First-principles data

- 4H-SiC (P63mc), P on C's site next to Ti on Si's site, 4H polytype, charge 0, spin 1/2, on the quasi-cubic site of C and the quasi-cubic site of Si, about Cs symmetry, nucleus: Si with 4 C at 1.83 to 1.90 Å, 3.23 Å from the atom with the most spin, mean of 2 alike: DD-PBE0 on HSE06 geometries (remark: not fully relaxed; the isotropic part lacks core polarization) ²⁹Si isotropic hyperfine coupling constant -16.2 MHz, silicon-29 dipolar hyperfine coupling constant (A∥ − A_iso)/2 -1.03 MHz